Computed values

Calculations on AuZn3 (space group No. 139) with PBEsol yield a density of states within about 0.4 eV of the Fermi level of 0.236 states/eV per atom.
Calculations on Fe2Co2PtNi (space group P6mm) (1 + 1 superlattice) with PBEsol+SOC yield a density of states within about 0.4 eV of the Fermi level of 1.103 states/eV per atom, a largest spin moment on one atom of 2.297 μB and a largest orbital moment on one atom, in size of 0.069 μB.
Calculations on ω-Ta with PBEsol yield a density of states within about 0.4 eV of the Fermi level of 1.012 states/eV per atom.
Calculations on Mo2NiPt (space group No. 10) (4 + 4 superlattice) with r2SCAN yield a density of states within about 0.4 eV of the Fermi level of 0.713 states/eV per atom.
With r²SCAN+SOC, we obtain for tetragonal Mo2B a density of states within about 0.4 eV of the Fermi level of 0.604 states/eV per atom.
With optB88-vdW, we obtain for Ga2RuIr (space group No. 225) a density of states within about 0.4 eV of the Fermi level of 0.382 states/eV per atom.
With vdW-DF, we obtain for SrNiCuAu (space group No. 7) (2 + 2 superlattice) (remark: doubtful: the average over energy may be far from the value at the Fermi level itself, and can even change the other way) a density of states within about 0.4 eV of the Fermi level of 0.551 states/eV per atom.
With LDA, we obtain for BaMg2AuZn (space group No. 107) a density of states within about 0.4 eV of the Fermi level of 0.649 states/eV per atom.
Calculations on BaMg2Co (space group No. 63) with HSE06 yield a density of states within about 0.4 eV of the Fermi level of 0.440 states/eV per atom, a spin polarisation near the Fermi level of 5.83 % and a largest spin moment on one atom of 1.893 μB.
With LAK, we obtain for Zr4CN2 (space group No. 119) a density of states within about 0.4 eV of the Fermi level of 0.494 states/eV per atom.
With PBEsol, we obtain for MoCoIr2 (space group No. 123) a density of states within about 0.4 eV of the Fermi level of 0.967 states/eV per atom, a shear modulus (Hill average) of 192.2 GPa, a Young's modulus (Hill average) of 484.9 GPa, an elastic constant C11 of 541.7 GPa, an elastic constant C12 of 237.4 GPa and an elastic constant C13 of 239.4 GPa.
With MS1, we obtain for orthorhombic VIr a density of states within about 0.4 eV of the Fermi level of 0.604 states/eV per atom.
Calculations on TiCo2P2 (space group No. 164) with mBEEF (remark: doubtful: the average over energy may be far from the value at the Fermi level itself, and can even change the other way) yield a density of states within about 0.4 eV of the Fermi level of 0.671 states/eV per atom.
Calculations on MgHfZrPd (space group No. 99) with r2SCAN yield a density of states within about 0.4 eV of the Fermi level of 0.540 states/eV per atom.
Calculations on Zn2CrWN4 (space group P3m1) (1 + 1 superlattice) with WC yield a density of states within about 0.4 eV of the Fermi level of 0.128 states/eV per atom.
With HSE06, we obtain for Cu6InSn (space group No. 123) (1 + 1 superlattice) a density of states within about 0.4 eV of the Fermi level of 0.225 states/eV per atom.
With PBEsol, we obtain for Zn2Pb2PBi2Sb (space group P1) a density of states within about 0.4 eV of the Fermi level of 0.246 states/eV per atom.
Calculations on NiAs-type IrSn (space group No. 194) with revTPSS yield a density of states within about 0.4 eV of the Fermi level of 0.418 states/eV per atom.
With AM05+SOC, we obtain for TaIr5 (space group No. 12) a density of states within about 0.4 eV of the Fermi level of 0.836 states/eV per atom.
Calculations on Ir2PtNi (space group No. 119) with r2SCAN yield a density of states within about 0.4 eV of the Fermi level of 1.100 states/eV per atom.
Calculations on TaMo2 (space group No. 227) with LDA yield a density of states within about 0.4 eV of the Fermi level of 0.985 states/eV per atom.
With SCAN+rVV10, we obtain for Ce2CuAgO2S2 (space group No. 115) (1 + 1 superlattice) a density of states within about 0.4 eV of the Fermi level of 0.582 states/eV per atom, a spin polarisation near the Fermi level of 97.40 % and a largest spin moment on one atom of 0.869 μB.
Calculations on LaNbVSi2C (space group No. 123) (2 + 2 superlattice) with OFR2 yield a density of states within about 0.4 eV of the Fermi level of 0.592 states/eV per atom.
Calculations on β-MoGe2 (space group No. 139) with r2SCAN yield a density of states within about 0.4 eV of the Fermi level of 0.203 states/eV per atom.
Calculations on Ti2Ta2GeSi (space group No. 99) with vdW-DF3-opt2 yield a density of states within about 0.4 eV of the Fermi level of 0.619 states/eV per atom.
With PBEsol, we obtain for Fe2CoAl4 (space group No. 139) (remark: doubtful: the average over energy may be far from the value at the Fermi level itself, and can even change the other way) a density of states within about 0.4 eV of the Fermi level of 0.804 states/eV per atom.
Calculations on Ru2Al3 (space group No. 139) with r2SCAN yield a density of states within about 0.4 eV of the Fermi level of 0.287 states/eV per atom.
Calculations on cubic perovskite CaNbO3 (space group No. 221) with r2SCAN yield a density of states within about 0.4 eV of the Fermi level of 0.242 states/eV per atom.
Calculations on MnAsTe2 (space group No. 166) (1 + 1 superlattice) with WC yield a density of states within about 0.4 eV of the Fermi level of 0.858 states/eV per atom, a spin polarisation near the Fermi level of -51.74 % and a largest spin moment on one atom of 3.897 μB.
With LDA (VWN), we obtain for HfCu (space group No. 129) a density of states within about 0.4 eV of the Fermi level of 0.530 states/eV per atom.
Calculations on NbRu2Zn (space group P4/mmm) with MS-PBEl yield a density of states within about 0.4 eV of the Fermi level of 0.566 states/eV per atom.
Calculations on Sc2Co3Ir3B4 (space group No. 191) (1 + 1 superlattice) with r2SCAN yield a density of states within about 0.4 eV of the Fermi level of 0.399 states/eV per atom, a spin polarisation near the Fermi level of 18.35 % and a largest spin moment on one atom of 0.743 μB.